Relaxed structures from a DFT study of Sn on Mg's site in MgO (Fm-3m)

They can include metastable forms, forms that only their symmetry keeps from distorting, and reference structures, such as a clean host or a free molecule. Many lattices were held, and may come from another functional. Learned potentials proposed many of the starting structures, and made any amorphous part.

A supercell with the defect (79 Mg, 80 O and 1 Sn atoms, charge +1, net moment 1 μB), relaxed in HSE06:
160
Lattice="4.2038 8.4076 -8.4076 8.4076 8.4076 4.2038 8.4076 -8.4076 4.2038" pbc="T T T"
Mg 4.203 6.255 -6.256
O 6.299 6.312 -6.312
Mg 6.354 8.409 -6.254
O 8.416 8.408 -6.3
O 8.397 2.107 -4.206
Mg 10.459 2.153 -4.205
O 2.102 4.204 -4.204
Mg 4.203 4.194 -4.193
O 6.302 4.206 -4.205
Mg 8.397 4.214 -4.205
O 10.504 4.214 -4.205
O 4.202 6.3 -4.193
Mg 6.307 6.303 -4.193
O 8.404 6.308 -4.205
Mg 10.507 6.313 -4.203
O 6.308 8.408 -4.193
Mg 8.416 8.408 -4.193
O 10.511 8.408 -4.202
O 8.404 10.508 -4.205
Mg 10.507 10.502 -4.203
O 10.504 12.6 -4.205
Mg 6.306 0 -2.102
O 8.397 0 -2.099
Mg 10.459 0 -2.054
O 2.096 2.097 -2.095
Mg 4.215 2.105 -2.103
O 6.306 2.102 -2.102
Mg 8.397 2.105 -2.101
O 10.516 2.096 -2.11
O 14.706 2.096 -2.108
Mg 12.611 2.153 -2.052
O 4.203 4.202 -2.098
Mg 6.306 4.204 -2.102
O 8.409 4.202 -2.105
Mg 10.505 4.214 -2.099
O 12.61 4.214 -2.097
Mg 14.716 4.214 -2.098
O 6.306 6.306 -2.101
Mg 8.408 6.302 -2.107
O 10.509 6.307 -2.103
Mg 12.612 6.312 -2.099
O 14.711 6.307 -2.102
Mg 6.306 8.408 -2.101
O 8.409 8.408 -2.107
Mg 10.516 8.407 -2.107
O 12.613 8.407 -2.103
Mg 14.708 8.407 -2.109
Mg 8.408 10.513 -2.107
O 10.509 10.508 -2.103
Mg 12.612 10.502 -2.099
O 14.712 10.508 -2.102
Mg 10.506 12.601 -2.099
O 12.61 12.6 -2.096
Mg 14.716 12.601 -2.098
O 12.612 0 -2.024
Mg 6.311 -2.106 0
O 8.409 -2.1 -0.004
Mg 10.505 -2.105 0.009
Sn 0.001 0 -0.001
O 2.178 0.001 -0.001
Mg 4.252 0 0.002
O 6.311 0 0.001
Mg 8.397 0 0.009
O 10.503 0 0.009
Mg 12.609 0 0.049
O 4.215 2.107 0.002
Mg 6.311 2.106 0
O 8.41 2.1 -0.004
Mg 10.505 2.105 0.01
O 12.609 2.107 0.011
Mg 14.714 2.105 0.011
Mg 2.154 2.154 0.001
Mg 4.215 4.214 0.001
O 6.309 4.206 0.001
Mg 8.409 4.193 -0.011
O 10.509 4.203 0
Mg 12.61 4.214 0.011
O 14.71 4.201 -0.001
Mg 16.804 4.194 -0.001
Mg 6.305 6.303 -0.01
O 8.41 6.301 -0.01
Mg 10.514 6.302 -0.009
O 12.61 6.307 0.003
Mg 14.707 6.302 0
O 16.804 6.3 -0.002
Mg 18.867 6.255 -0.001
Mg 8.41 8.408 -0.048
O 10.516 8.408 -0.009
Mg 12.622 8.407 -0.01
O 14.708 8.407 -0.001
Mg 16.766 8.408 -0.002
O 18.839 8.408 -0.001
Mg 10.514 10.513 -0.01
O 12.61 10.508 0.004
Mg 14.708 10.514 0
O 8.408 8.409 2.026
O 4.204 -4.204 2.102
Mg 6.303 -4.193 2.098
O 8.408 -4.193 2.096
Mg 10.514 -4.193 2.099
Mg 4.213 -2.105 2.106
O 6.307 -2.1 2.102
Mg 8.407 -2.095 2.099
O 10.51 -2.1 2.103
Mg 12.611 -2.106 2.108
Mg 6.311 0 2.109
O 8.405 0 2.103
Mg 10.502 0 2.108
O 12.61 0 2.107
Mg 4.213 2.105 2.107
O 6.307 2.1 2.102
Mg 8.407 2.095 2.099
O 10.51 2.1 2.103
Mg 12.611 2.106 2.108
O 14.713 2.102 2.102
O 4.204 4.204 2.102
Mg 6.303 4.193 2.098
O 8.409 4.192 2.096
Mg 10.514 4.193 2.099
O 12.61 4.206 2.106
Mg 14.713 4.204 2.102
O 16.816 4.206 2.099
O 6.313 6.312 2.108
Mg 8.409 6.253 2.052
O 10.503 6.312 2.109
Mg 12.622 6.302 2.101
O 14.713 6.305 2.102
Mg 16.805 6.303 2.103
O 18.923 6.312 2.094
Mg 10.562 8.408 2.053
O 12.622 8.408 2.099
O 8.408 -6.231 4.202
Mg 8.407 -4.155 4.203
O 10.515 -4.193 4.205
O 8.407 -2.094 4.204
Mg 10.512 -2.095 4.204
O 12.615 -2.1 4.206
Mg 8.407 0 4.204
O 10.508 0 4.202
Mg 12.602 0 4.194
O 14.711 0 4.194
O 8.407 2.094 4.204
Mg 10.512 2.094 4.203
O 12.615 2.1 4.206
Mg 14.712 2.105 4.194
O 16.817 2.107 4.194
Mg 8.408 4.153 4.204
O 10.516 4.192 4.205
Mg 12.622 4.194 4.205
O 14.716 4.202 4.205
Mg 16.816 4.214 4.193
O 8.409 6.226 4.203
Mg 10.559 6.254 4.205
O 12.621 6.301 4.206
Mg 12.602 -2.105 6.301
O 12.601 0 6.299
Mg 14.664 0.001 6.255
Mg 12.601 2.105 6.302
O 14.72 2.096 6.312
Mg 16.817 2.154 6.255
